DFT results

| crystal | symmetry | case | functional | remark | result |
|---|---|---|---|---|---|
| CuCo2Ru3 | Amm2 | - | hybrid DFT (HSE06) | doubtful: it includes the strain energy of another functional's geometry | formation energy 0.24 eV per atom |
| Sr3Mn2FeO9 | P3m1 | neutral Mn-on-Sr antisite (site 3 of 3), 45-atom cell, from the pure elements | r2SCAN+rVV10 | doubtful: it includes the strain energy of another functional's geometry | formation energy 4.19 eV |
| RhPCl2 | - | atomically thin sheet | MS1 | doubtful | electron affinity 4.68 eV |
| Ba2ZnAl7 | P-4m2 | Y substituting for Ba, 1 in 8 | r2SCAN+D3(BJ)+SOC | - | density of states within about 0.4 eV of the Fermi level 0.253 states/eV per atom |